| compound | case | method | remark | log10 of the equilibrium site occupancy (fraction of sites) by the intact molecule at 250 °C, neglecting reactions |
|---|---|---|---|---|
| non-crystalline SiO<sub>2</sub> with 4.1 surface OH groups per square nanometer | pentakis(dimethylamido)tantalum adsorbed on a full inhibitor layer of bis(dimethylamino)dimethylsilane (bound by SiMe2(NMe2)2 + H* → SiC4H12N* + C2H7N; 2.1 per nm²), 1.45 nm² cell, gas at 10 Pa | transition-state theory on r2SCAN+rVV10 | not checked against measurements; one patch of a glass that a learned potential made; the slab has a lower form; with estimated vibrations | -8.8 |
| clean W(110) surface | tetrakis(tert-butoxo)hafnium adsorbed on a full inhibitor layer of butanal (bound by butanal → C4H7O* + ½ H2; 4.0 per nm²), less one molecule per cell,, 1.48 nm² cell, gas at 10 Pa | transition-state theory on optB88-vdW//r2SCAN+rVV10 | not checked against measurements; with estimated vibrations | -4.0 |